First-principles data

reaction TaH(NH2)Cp2* → TaHCp2* + NH2* on N-terminated ε-TaN(10-11) by harmonic transition-state theory on r2SCAN+rVV10//rev-vdW-DF2 (remark: the same calculation in rev-vdW-DF2 missed its lab check on barriers; an adsorbate's ring lies on the surface, and has nearly left its metal) → log10 of the rate constant of the forward reaction in s⁻¹ at 200 °C 1.3, log10 of the rate constant of the forward reaction in s⁻¹ at 300 °C 3.5, log10 of the rate constant of the forward reaction in s⁻¹ at 400 °C 5.1, log10 of the reverse rate coefficient in s⁻¹ per surface site at 300 °C, for unit coverages of the reacting species -8.8
hexagonal La₂O₃ [#164], pair made of O-site N and an interstitial H atom, charge +1, spin 1/2, on the O site with 6 La at a mean 2.73 Å, about C1 symmetry, nucleus: La with 6 O at 2.28 to 2.69 Å, 1 H at 2.52 Å and 1 N at 2.91 Å, 2.91 Å from the atom with the most spin by DD-PBE0 on HSE06 geometries (remark: this charge is never the stable one; the isotropic part lacks core polarization) → ¹³⁹La isotropic hyperfine coupling constant 1.86 MHz, axial component T of the ¹³⁹La A-tensor (A∥ = a_iso + 2T) 11.4 MHz
hydrogen-terminated germanium (100)-(2×1) with one hydrogen atom at each end of every dimer, band of the scissor of CH2 bonded to C and N (mixed with the antisymmetric deformation of CH3 bonded to N; one mode per cell) at the reacting site after the step Ge-H* + Hf(NEtMe)4 → Ge-NEtMe* + HfH(NEtMe)3, 1.3 nm² cell by PBEsol (remark: the product may have lower forms) → ν̃_harm 1391 1/cm
heavily Ge-doped InAlP₂ (P-4m2) with 3.12% substitution on the In sublattice (3.4×10²⁰ cm⁻³), ordered alloy, periodic array of neutral dopants, at the undoped r2SCAN lattice, no spin-orbit coupling by TASK on r2SCAN geometries (remark: not checked against measurements) → conduction band velocity normalized to the undoped band's at the level one electron per dopant would reach (corrected for the dopant array's band folding) 0.89, spectral weight of the unfolded conduction band at the level corresponding to one electron per dopant 100 %, germanium admixture in the conduction band at the level reached if each dopant gave one electron 4.2 %, projection of the pristine host conduction band onto the atom the dopant replaces, at the Fermi energy assuming one electron per dopant 1.3 %
amorphous indium-gallium oxide (3:1 In:Ga), Ga atom (bonded to 5 O at 1.85 to 2.05 Å), defect-free, quenched sample 5 by r2SCAN (remark: such values missed their lab check; a learned potential made the glass; the sign means little, as η is near 1) → nuclear quadrupole coupling constant C_Q of ⁷¹Ga 6.1 MHz, asymmetry parameter η of the electric field gradient tensor 0.93
protonolysis reaction MoF₅ + CH₃CH(CH₃)OH → Mo(CH₃CH(CH₃)O)F₄ + HF in the gas phase by r2SCAN-D4//ωB97X-D3(BJ) (remark: the same calculation in ωB97M-V missed its lab check on activation energies; the saddle lies below the separated products) → ΔH‡(298 K) relative to separated reactants on the doublet surface -42.3 kJ mol⁻¹
4H-SiC(0001) with one Si–OH bond at every outermost Si atom, band of the bend of OH bonded to Si (mixed with the rock of CH3 bonded to N; the highest in wavenumber of 4 such; one mode per cell) at the reacting site after the step O-H* + Hf(NMe2)4 → O-Hf(NMe2)3* + HNMe2, 1.0 nm² cell by r2SCAN+rVV10 (remark: an idealized termination; the product may have lower forms) → fraction of the band's vibrational character from the assigned motion 62 %
polar orthorhombic (Pca21) ZrO₂ with Ba on 3.12% of the cation sites and Nb on 6.25% of the cation sites, stress-free, one quasi-random Zr29Nb2BaO64 cell, uniform polarization reversal with oxygen crossing the cation planes, through Pbcm by r2SCAN+rVV10 (remark: not checked against measurements) → transition-state energy for polarization switching, relative to the initial polar state 113.2 meV per formula unit, ΔE(reversed − initial), same dopant site occupancy -0.8 meV per formula unit, spontaneous polarization P_s (half the switched charge along c) 65.8 μC/cm2
substitutional Zn on an Hf site near the amorphous HfO₂/amorphous InGaZn₄O₇ interface, 1.1 Å into the amorphous HfO2 from interface 2, at a site bonded to 6 O by HSE06 (remark: one site in one model; a metastable level; not converged with the cell's size; this method missed its lab check) → defect level (-1/-2) above E_V of a-InGaZn₄O₇ 1.22 eV, CTL (-1/-2) depth below the a-InGaZn₄O₇ CBM 1.26 eV, defect level (-1/-2) above E_V of a-HfO₂ 1.20 eV, CTL (-1/-2) depth below the a-HfO₂ CBM 4.35 eV
ordered Hf₀.₅Zr₀.₅O₂ [#7], interstitial N atom, net spin 1 μB at charge +2 and 0 μB at charge +1, in a metastable form at charge +1 by HISS + one-dimensional multiphonon theory with HSE06 coupling (remark: the host also self-traps holes; such values missed their lab check badly, and real capture can be far faster) → hole trapping cross-section at 300 K, direct multiphonon mechanism, trap charge +1 before capture 2.2e-16 cm²
a-WO₃, reaction W-O + H2S → W-SH + H-O of one molecule with one W-O bond, at one 1.7 Å bond picked for a low product, with the attacked W bonded to 4 O, and the leaving O to 1 W, at the transition state by r2SCAN+rVV10 (remark: a learned potential made the glass; its cells are open ones, with large voids; the attacked bond doesn't fully break) → Bader charge on the attacked W atom 2.88 e, QTAIM charge of the leaving O atom -0.93 e, Bader charge of the sulfur from the molecule -0.29 e, Bader charge q(H) of the transferred atom 0.44 e
outward O diffusion at CoAl(110) (Al/Co termination), the most weakly bound atom of an adsorbed layer of 4.4 O atoms/nm² (3 per cell), with the others left on the surface, from its most stable site 2.15 to 4.3 Å deep to that up to 2.15 Å deep by r2SCAN+rVV10 on rescaled rev-vdW-DF2 geometries (remark: not checked against measurements; the slab may have a lower magnetic state; magnetic, but relaxed without spin; not the effective barrier, as the route passes a lower minimum that would trap the atom) → energy of the saddle point relative to the starting site, without zero-point energy 0.03 eV
Ni₂Al₃ [#164], D513 structure, in tension along [2-1-10], other stresses relaxed by RPBE (remark: the same calculation in r2SCAN missed its lab check; in r2SCAN an instability sets in before the peak) → ideal tensile strength (first maximum of the true stress) 22.3 GPa
amorphous In-Ga-Zn oxide (In:Ga:Zn = 3:1:1), O atom (bonded to 4 In at 2.14 to 2.24 Å), defect-free, quenched sample 6 by HSE06 on r2SCAN geometries (remark: such values missed their lab check; a learned potential made the glass) → ¹⁷O C_Q -1.78 MHz
a Ge vacancy near the interface of Al2O3 on Ge(001), 4.7 Å into the Ge from interface 1, the upper (001) face of Ge against Al2O3, at a site bonded to 4 Ge by HSE06 (remark: one site in one model) → net magnetic moment (spin only) in charge state -4 0.00 Bohr magnetons, minimum Ge–Ge distance across the vacancy (q = -4) 3.05 Å
cubic Y2O3 [Ia-3], Al on Y's site next to a vacancy of Y, in its lowest form at each charge by HSE06 (remark: an unsure charge correction; not checked against measurements) → relaxation volume (charge state -3, electron reservoir at the VBM) 5.3 Å³, relaxation volume in charge state -3 with the Fermi level at the conduction band minimum -8.6 Å³
reaction Cu(hfac)(cod)(g) + 2 Al(CH3)3(g) → CuAl2(s) + cod(g) + CHCCHCCF2(g) + 2 HCHO(g) + 4 CH3F(g) + 1/2 H2(g), cod: 1,5-cyclooctadiene, hfac: hexafluoroacetylacetonate by rev-vdW-DF2 (remark: this method missed its lab check, putting depositions too far uphill) → E_elec(products) − E_elec(reactants) 6.04 eV, Gibbs free energy of reaction at 200 °C and 1 bar partial pressure of each gas 2.02 eV, Gibbs free energy of reaction at 300 °C and 1 bar partial pressure of each gas 1.24 eV, Gibbs free energy of reaction at 400 °C and 1 bar partial pressure of each gas 0.48 eV
NbF₅* on NbSi₂(101̄2) (Si-terminated) with 5.2 I per nm² pre-adsorbed, 1.53 nm² cell by rev-vdW-DF2 (remark: this method missed its lab check on clean surfaces) → adsorption energy ΔE_ads (exothermic negative) -0.58 eV
MoSi2 [I4/mmm], La migration by the vacancy mechanism, on Si's site, paired with a vacancy of Si by RPBE on r2SCAN geometries (remark: not checked against measurements; may not be converged with the cell's size) → solute–vacancy binding energy (positive = attractive) 2.24 eV
wurtzite AlN, aluminum–nitrogen divacancy, net spin 1 μB at charge +1 and 0 μB at charge 0, in a metastable form at charge 0 by DD-r2SCAN (remark: from an extrapolated curve; such barriers missed their lab check, and real ones can be far lower) → classical barrier for hole capture at charge state 0 (configuration-coordinate diagram) 0.84 eV
the reaction HfNBr2* + H* → HfNBr* + HBr* on Hf/N-terminated HfN(100) by RPBE//rev-vdW-DF2 (remark: freeing the products takes more than this barrier; a much lower path may exist; the path's real top is probably higher; only an estimate, as no saddle converged; a reactant or product has no intact minimum) → activation energy E_a (reference: reactants adsorbed separately) 3.18 eV
a-InGaZnO (In:Ga:Zn = 2:2:1), O atom (bonded to 2 In and 1 Ga; 3.21 Å from the defect) at interstitial H (charge -1; as a hydroxyl; nearest metals In at 2.6 Å, Ga at 2.7 Å, In at 2.8 Å, Ga at 2.8 Å and In at 2.8 Å) by HSE06 on r2SCAN geometries (remark: such values missed their lab check; a learned potential made the glass; metals trap two of the electrons, and in HSE06 such forms are almost never as stable as charge +1; includes a lasting rearrangement of the glass) → ¹⁷O C_Q 4.33 MHz
Si(100) 2×1 with both atoms of every dimer bearing one Cl, etch step (*O)2(*SiCl)SiCl + Cl(g) → (*O)(*SiCl)SiCl2 + *O• (Cl• breaking the Si-O back bond, from the Si side; O inserted in two of its back bonds), 1.18 nm² cell by HSE06-D3(BJ)//r2SCAN+rVV10 (remark: this method missed its lab check on barriers; a lower path may exist; any barrier to the etchant's arrival is left out; its electronic state is in doubt; other bonds change too; semilocal DFT tends to lower or remove radicals' barriers; the saddle covers only a later part of the step; the saddle covers only part of the step) → reverse activation energy 1.33 eV
an O vacancy with added F near the interface of amorphous La2O3 on amorphous SiO2, 3.1 Å into the amorphous La2O3 from interface 1 by HSE06 (remark: one site in one model) → net magnetic moment (spin only) in charge state 0 1 Bohr magnetons, shortest interatomic distance from the F atom to a bonded neighbour, La, charge state 0 2.343 Å, IAO partial charge on F (charge state 0) -0.49 e, largest local magnetic moment by Hirshfeld analysis, on La, charge state 0 0.20 Bohr magnetons
amorphous indium-zinc oxide (2:1 In:Zn), O atom (neighbours Zn at 2.05 Å (which has 5 O), In at 2.07 Å (5 O), In at 2.20 Å (5 O), In at 2.38 Å (6 O); 3.78 Å from the defect) at an O vacancy (charge 0; the missing O was bonded to 3 In and 1 Zn; nearest metals Zn at 1.8 Å, In at 1.8 Å, In at 2.5 Å, In at 2.7 Å and Zn at 3.8 Å), 1 eV broadening, energy scale calibrated to ZnO's measured peak by r2SCAN with a full core hole (remark: not checked against measurements; a learned potential made the glass) → O K-edge absorption intensity at the top of peak 1 of 2 (as a cross section) 0.95 Mb, cross section at the 2nd of 2 maxima in the O K-edge NEXAFS 0.72 Mb
HfSiO4 [I41/amd], F on O's site next to N on O's site, charge 0, atom: Si with 1 N at 1.62 Å, 2 O at 1.62 Å and 1 F at 1.72 Å, 1.6 Å from the defect by PBEsol ΔSCF on r2SCAN geometries (remark: such values missed their lab check; the frozen core may make Si's shifts 10 to 20% too large) → binding-energy shift of the Si 2p photoemission peak from its position in the defect-free material -0.12 eV
molecular O₂ trapped interstitially in an amorphous In/Ga/Zn oxide, In:Ga:Zn = 5:1:3, mean over sites beside voids by HSE06 (relaxed in HSE06) (remark: a learned potential made the glass; not checked against measurements, and a related check on crystals missed) → (0/2-) charge transition level below the CBM 0.40 eV, (0/1-) charge transition level below the CBM 0.61 eV
O-deficient, Be-doped monoclinic Hf₀.₅Zr₀.₅O₂ (P21/c), 3.12% of cation sites holding Be and 1.56% of O sites empty for charge neutrality, clamped to the polar phase's (001) plane at +2% biaxial strain, in its own lowest orientation, one quasi-random Zr16Hf15BeO63 cell by HSE06 on r2SCAN+rVV10 geometries (remark: not checked against measurements) → ΔE_HOMO relative to the polar Pca2_1 film, aligned at the anions 0.04 eV, ΔE_C relative to the polar Pca21 film (aligned at the anions) -0.05 eV
tetragonal SrTiO3 [I4/mcm], Na on Sr's site next to Na on Sr's site, charge -1, spin 1/2, about C1 symmetry, nucleus: Na with 8 O at 2.54 to 2.85 Å, part of the defect, 2.83 Å from the atom with the most spin by PBEsol on HSE06 geometries (remark: this charge is never the stable one; some of the distortion may be the host's own) → ²³Na quadrupolar coupling constant C_Q 0.30 MHz, spin-up minus spin-down electron count in the atom's Voronoi cell 0.000 electrons
amorphous indium-gallium oxide (1:2 In:Ga), Ga atom (with a share of the trapped electrons; neighbours O at 1.90, 1.90 and 1.91 Å; nearest metal Ga at 2.39 Å; 2.25 Å from the defect) at an O vacancy holding one H (charge -1; as H on metal; the missing O was bonded to 3 Ga; nearest metals Ga at 1.9 Å, Ga at 2.2 Å, Ga at 2.5 Å, Ga at 2.5 Å and Ga at 2.9 Å) by r2SCAN (remark: a learned potential made the glass; metals trap two of the electrons, and in HSE06 such forms are almost never as stable as charge +1; includes a lasting rearrangement of the glass) → defect-induced increase in the s-electron population of the atom's sphere 0.13
amorphous HfO₂ surface with 6.7 OH groups per nm², band of the bend of OH bonded to two Hf (the highest in wavenumber of 4 such; one mode per cell) at the reacting site after the step O-H* + MoO2Cl2 → O-MoO2Cl* + HCl, 1.2 nm² cell by PBEsol (remark: not checked against measurements; one small patch, and a learned potential made the glass; the product may have lower forms; rough, from few k-points) → integrated IR absorption intensity per cell, summed over both in-plane polarisations 59 km/mol
BN [F-43m], Ti on B's site, charge 0, spin 1/2, about D2d symmetry, nucleus: B with 4 N at 1.55 to 1.57 Å, 4.44 Å from the atom with the most spin, mean of 8 alike by PBEsol on HSE06 geometries → a_iso(¹¹B) 0.49 MHz, dipolar hyperfine coupling T of ¹¹B (A∥ = a_iso + 2T) 0.27 MHz, ¹¹B nuclear quadrupole coupling eQV_zz/h -0.11 MHz, spin-up minus spin-down electron count in the atom's Voronoi cell 0.000 electrons